DFT results

compound, space group, system, theory, remark, result
Mg₇ZnO₈ (magnesium zinc oxide), "Cmmm, No. 65", "Au-for-Mg substitution (site 3 of 3), 7.14% Au-doped", PBE0@PBE, doubtful, computed widest gap near the Fermi level 2.765 eV
Sb₄SSeTe₄, "Cm, No. 8", -, GLLB-SC, -, computed band gap 0.48 eV
CuAu-ordered InGaSb2, P-4m2, "neutral Li interstitial, 32-atom cell, from the pure elements", MS2, doubtful: it includes the strain energy of another functional's geometry, formation energy -0.05 eV
LaYO₃ (lanthanum yttrium oxide), "P3̄m1, No. 164", "(112̄0) surface plane, slab thickness = 7.5 Å", LDA, -, electron affinity 1.57 eV
Ga₄As₃Sb (010), "Cm, No. 8", slab thickness = 4.1 Å, PBEsol, -, surface energy 0.48 J/m2
K₂TaNbO₆ (potassium tantalum niobium oxide), "R3m, No. 160", -, PBE, -, highest zone-centre vibration of the computed cell 872.8 cm⁻¹; energy of mixing from KNbO3 and KTaO3 in the R3m structure 3.453 meV/atom
P2-NaCoO₂ (112̄0), "P6₃/mmc, No. 194", slab thickness = 4.4 Å, vdW-DF-cx, -, work function 3.17 eV
Ti₂SeS, "Imm2, No. 44", "Pb-for-Ti substitution, 1/16 substitution", PBE, -, substitution energy 4.65 eV
half-Heusler LuNiSb, "F4̄3m, No. 216", "Cu-for-Ni substitution, 1/8 substitution", PBEsol, -, lattice constant a 6.195 Å; mean distance from the doped site to its 8 nearest neighbours 2.719 Å; change in volume per atom 0.578 %
SnS2, -, "As substituting for S in a sheet, 1 in 24", HSE06, doubtful, electron affinity 6.24 eV
rhombohedral V₂O₃ (0001), -, slab thickness = 9.6 Å, AM05, -, net magnetic moment 0.58 μB/atom
AgCu₂Sn intermetallic, "Pmm2, No. 25", -, PBEsol, -, density of states within about 0.4 eV of the Fermi level 0.268 states/eV per atom